Simulation summary

orthorhombic Hf0.5Zr0.5O2 between TiN(111) electrodes with 5.6 more O per nm², Ti atom (bonded to 4 N at 2.05 to 2.13 Å and 2 O at 2.14 to 2.21 Å; bonded to the added N; in the electrode's outer plane that the polarization points towards) at interstitial N (1.5 Å outside the electrode's outer plane that the polarization points towards) in a stack by LAK ΔSCF on r²SCAN geometries (remark: atoms' shifts narrowly missed their lab check; one small model of the interface; the oxide has a head-to-head domain wall; includes a wider rearrangement of the stack) -> Ti 2p3/2 CEBE (zero at EF, scale calibrated to one measured line) 454.73 eV, Ti 2p CLS vs. the average BE in the defect-free electrode interior -0.29 eV